Calculations on Ga4Al3P4As3 in R3m with PBEsol yield a formation enthalpy of -0.4 eV per atom.